Crystal & Space group & Case & Theory & Result \\
\hline
WCo & #221 & - & LDA (VWN) & computed electronic band gap 0.00 eV \\
Ge2Se3S & - & 2D slab, in the Sn2Se3S lattice & HSE06 & computed lowest direct band-gap energy E_dir 0.982 eV \\
CsTlCl3 & Fm-3m & -2% uniaxial strain along [111] & PET-OMAD-S (machine-learned potential) & V/N 33.5 Å^3/atom \\
TaPd & #129 & - & LAK & computed electronic band gap 0.00 eV \\